Simulation summary

DD-PBE0 on HSE06 geometries predicts that Pt on Si's site in diamond cubic Si (space group Fd-3m) (charge -1, spin 1/2, about C1 symmetry, nucleus: Si with 4 Si at 2.35 to 2.36 Å, 3.73 Å from the atom with the most spin) (remark: not the lowest state that a search found; the ground state is unsure) has a net spin on the atom (in its Voronoi cell) of 0.033 electrons.
PBEsol on HSE06 geometries predicts that a complex of Ti substituting for Si and a Si vacancy in 4H-silicon carbide (space group P6_3mc, No. 186) (4H polytype, charge -2, spin 1, on the hexagonal site of Si and the quasi-cubic site of Si, about Cs symmetry, nucleus: Ti with 4 C at 1.85 to 2.10 Å, part of the defect, 4.4 Å from the atom with the most spin) has a net spin on the atom (in its Voronoi cell) of 0.001 electrons.
PBEsol on HSE06 geometries predicts that Sc substituting for Si in quartz (silica) (space group P3_221, No. 154) (charge 0, spin 1/2, about C1 symmetry, nucleus: Si with 4 O at 1.59 to 1.67 Å, 1.67 Å from the atom with the most spin) (remark: HSE06, which gave the structure, may spread the hole too far) has a net spin on the atom (in its Voronoi cell) of -0.006 electrons.
DD-PBE0 on HSE06 geometries gives interstitial N in monoclinic HfO2 (space group P21/c) (charge 0, spin 1/2, about C1 symmetry, nucleus: Hf with 7 O at 2.09 to 2.29 Å and 1 N at 2.19 Å, 2.19 Å from the atom with the most spin) a net spin on the atom (in its Voronoi cell) of -0.003 electrons.
r2SCAN on HSE06 geometries predicts that a complex of antisite Si on the N sublattice and a N vacancy in beta-silicon nitride (space group P6_3/m, No. 176) (charge -3, spin 1/2, on the N site with 3 Si at a mean 1.74 Å and the N site with 3 Si at a mean 1.74 Å, about C1 symmetry, nucleus: Si with 4 N at 1.69 to 1.75 Å, 5.23 Å from the atom with the most spin) has a net spin on the atom (in its Voronoi cell) of 0.013 electrons.